amorphous In-Ga-Zn oxide (In:Ga:Zn = 1:2:1), O atom (bonded to 1 In, 1 Ga and 1 Zn at 1.80 to 2.06 Å), defect-free, quenched sample 5 by r2SCAN with semicore states (remark: such values missed their lab check; a learned potential made the glass) => quadrupole coupling C_Q of ¹⁷O 4.83 MHz
amorphous In-Zn oxide (In:Zn = 1:5), O atom (bonded to 2 In and 3 Zn; 3.82 Å from the defect) at an O vacancy with one H 2.7 Å away (charge -1; as H on metal; the missing O was bonded to 4 Zn; the metals nearest to the vacant site are Zn at 1.6 Å, Zn at 1.7 Å, Zn at 1.7 Å, Zn at 2.8 Å and Zn at 3.1 Å) by LAK on r2SCAN geometries (remark: such values missed their lab check; a learned potential made the glass; metals trap two of the electrons, and in HSE06 such forms are almost never as stable as charge +1) => quadrupole coupling C_Q of ¹⁷O -1.20 MHz
a-In-Zn-O (cation ratio In:Zn = 1:3), O atom (bonded to 1 In and 3 Zn; 3.24 Å from the defect) at an O vacancy with one H 3.0 Å away (charge -1; as H on metal; the missing O was bonded to 1 In and 3 Zn; the metals nearest to the vacant site are Zn at 1.4 Å, Zn at 1.5 Å, In at 2.1 Å, Zn at 2.5 Å and Zn at 3.2 Å) by r2SCAN (remark: such values missed their lab check; a learned potential made the glass; it may ionize in a larger cell; metals trap two of the electrons, and in HSE06 such forms are almost never as stable as charge +1) => quadrupole coupling C_Q of ¹⁷O 3.59 MHz, field-gradient asymmetry η 0.62
a-In-Ga-O (cation ratio In:Ga = 2:1), O atom (bonded to 3 In and 1 Ga; 3.48 Å from the defect) at interstitial H (charge +1; as a hydroxyl; nearest metals In at 2.5 Å, In at 2.7 Å, Ga at 2.7 Å, In at 2.7 Å and In at 2.9 Å) by LAK on r2SCAN geometries (remark: such values missed their lab check; a learned potential made the glass) => quadrupole coupling C_Q of ¹⁷O 2.31 MHz
a-In-Ga-O (cation ratio In:Ga = 1:5), O atom (bonded to 1 In and 2 Ga; to 1 In and 3 Ga without the defect; 2.95 Å from the defect) at interstitial H (charge -1; as a hydroxyl; nearest metals Ga at 2.2 Å, Ga at 2.3 Å, In at 2.7 Å, Ga at 3.3 Å and Ga at 3.6 Å) by r2SCAN (remark: such values missed their lab check; a learned potential made the glass; the structure isn't a minimum in HSE06; it may ionize in a larger cell; metals trap two of the electrons, and in HSE06 such forms are almost never as stable as charge +1) => quadrupole coupling C_Q of ¹⁷O 5.24 MHz, field-gradient asymmetry η 0.46
a-In-Zn-O (cation ratio In:Zn = 2:1), O atom (bonded to 2 In and 2 Zn; 3.35 Å from the defect) at an O vacancy (charge 0; the missing O was bonded to 4 In; nearest metals In at 2.0 Å, In at 2.0 Å, In at 2.5 Å, In at 2.6 Å and In at 3.3 Å) by HSE06 on r2SCAN geometries (remark: such values missed their lab check; a learned potential made the glass; it may ionize in a larger cell; includes a lasting rearrangement of the glass) => quadrupole coupling C_Q of ¹⁷O 2.44 MHz
amorphous Ga2O3, O atom (bonded to 3 Ga; 2.74 Å from the defect) at an O vacancy holding one H (charge +1; as H on metal; the missing O was bonded to 3 Ga; nearest metals Ga at 1.7 Å, Ga at 1.9 Å, Ga at 2.8 Å, Ga at 2.9 Å and Ga at 3.2 Å) by LAK on r2SCAN geometries (remark: such values missed their lab check; a learned potential made the glass) => quadrupole coupling C_Q of ¹⁷O 6.83 MHz
a-In-Zn-O (cation ratio In:Zn = 5:1), O atom (bonded to 2 In and 2 Zn; 3.60 Å from the defect) at interstitial H (charge -1; as a hydroxyl; nearest metals Zn at 2.5 Å, Zn at 2.6 Å, In at 2.7 Å, In at 2.7 Å and In at 2.8 Å) by LAK on r2SCAN geometries (remark: such values missed their lab check; a learned potential made the glass; it may ionize in a larger cell; metals trap two of the electrons, and in HSE06 such forms are almost never as stable as charge +1) => quadrupole coupling C_Q of ¹⁷O -2.34 MHz